First-principles data

Calculations on monoclinic LaY₂N₃ (lanthanum yttrium nitride) in C2/m, no. 12 with DFT (r2SCAN) yield an effective mass of holes in the [10−1] direction of 0.48 m₀, an effective mass of holes in the [101] direction of 0.68 m₀ and a m*_h,b of 0.73 m₀.
Calculations on Na5Li3Ti2S8 in C2/c with DFT (r2SCAN) yield a splitting of the top two valence bands of 0.01 eV.
Calculations on triclinic RbSnSeS₂ in P-1, no. 2 with r2SCAN+rVV10 yield an electron effective mass at 26° from c* of 0.33 m₀, an electron m* at 19° relative to [1−10] of 1.1 m₀ and an electron m* at 21° relative to [110] of 1.3 m₀.
Calculations on MgCrZn4 in F-43m with DFT (r2SCAN) yield a site-resolved magnetic moment (Mg) of -0.03 Bohr magnetons and a site-resolved magnetic moment (Cr) of 3.86 Bohr magnetons.
Calculations on tetragonal KMgH₂F in P4/mmm, no. 123 with hybrid DFT (HSE06) yield a computed direct band gap of 4.88 eV and a computed fundamental gap including spin–orbit effects of 4.26 eV.
With DFT (r2SCAN), we obtain for tetragonal LaPt₃Si (lanthanum platinum silicide) in P4mm, no. 99 a volume per atom of 18.7 Å³/atom.
With DFT (r2SCAN), we obtain for hexagonal LaNiSi (lanthanum nickel silicide) in P-6m2, no. 187 a hyperbolic spectral bandwidth Δ(ħω) of 0.12 eV and an average imaginary part of the interband relative permittivity (800–2500 nm) of 40.
With r2SCAN+rVV10, we obtain for TlNpBr6 in R-3 a total magnetic moment per atom of 0.25 μB/atom.
Calculations on rhombohedral K₃Nd₃PaS₈ (potassium neodymium protactinium sulfide) in R-3m, no. 166 with r2SCAN+rVV10 yield a total magnetic moment without the 4f contribution of 1 μB per formula unit and a magnetisation excluding the 4f contribution of 0.027 T.
Calculations on tetragonal TiTaCu₂Ge₄ (titanium tantalum copper germanide) in P4mm, no. 99 with DFT (r2SCAN) yield a bulk elastic modulus of 144 GPa.
Calculations on triclinic In₂CrF₆ (indium chromium fluoride) in P-1, no. 2 with r2SCAN+U yield an electron band mass of 1.00 m₀.
Calculations on triclinic C₁₀H₁₄MnN₈O₂ in P-1, no. 2 with r2SCAN+rVV10 yield a T_MF of 7.8 K, a Curie–Weiss θ of -8.0 K, a bandwidth of spin-wave excitations of 0.81 meV, a maximum magnon velocity of 0.91 km s⁻¹ and a slowest magnon speed of 0.05 km s⁻¹.